First-principles data

Within r2SCAN+SOC, the (101) surface of MgNb2Ir3 in P4/mmm (11.3 Å film) is found to have a work function φ of 4.17 eV.
Within r2SCAN, the (110) surface of Sc5Al3 in P4/mmm (4.4 Å film) is found to have a work function φ of 3.41 eV.